Simulation summary

At the DFT-r2SCAN level, the (10-10) surface of La2Mn3Cu9P7 (P-6, hexagonal) (CuP-terminated, with Cu and La beneath) shows a WF of 3.8 eV.
At the DFT-r2SCAN level, the (11-21) surface of LaMgAg (P-62m) (ending in half a plane of Ag over half a plane of Mg and 2 Ag) shows a WF of 3.3 eV.
According to DFT-r2SCAN, the (100) surface of Sr3Ir4In4 (I-43m, cubic) (terminated by 2 Ir, with 2 In beneath) has a WF of 4.5 eV.
At the DFT-r2SCAN level, the (110) surface of FeBe5 (F-43m, cubic) (terminated by half a layer of Be, with FeBe3 beneath) shows a WF of 4.5 eV.
At the DFT-r2SCAN level, the (100) surface of Li3Pd (Fm-3m) (ending in LiPd over 2 Li) shows a WF of 3.1 eV.
According to DFT-r2SCAN, the (11-20) surface of Yb3AuIn3Ge2 (P-62m, hexagonal) (In-terminated, with 2 Yb beneath) has a WF of 2.9 eV.
At the DFT-r2SCAN level, the (100) surface of Zr3Sb (I-4, tetragonal) (ZrSb-terminated, with Zr beneath) shows a WF of 3.5 eV.
At the r2SCAN+rVV10 level, the (100) surface of Y6Bi2SbTe3 (C2/m) (ending in Y2BiTe over Y2SbTe) shows a WF of 3.3 eV.
At the DFT-r2SCAN level, the (001) surface of AlV2O4 (I41/amd, tetragonal) (Al-terminated, with V2O4 beneath) shows a WF of 4.9 eV.
According to DFT-r2SCAN, the (100) surface of Ti2NbBi (P4/mmm, tetragonal) (terminated by 2 Ti, with NbBi beneath) has a WF of 3.5 eV.
At the DFT-r2SCAN level, the (001) surface of Sr2Pt4Al3Sn (P-4m2, tetragonal) (terminated by half a layer of Sr, with Pt beneath) shows a WF of 2.5 eV.
According to DFT-r2SCAN, the (001) surface of Ni3PtSi2 (P4mm, tetragonal) (Ni-terminated, with Si beneath) has a WF of 4.5 eV.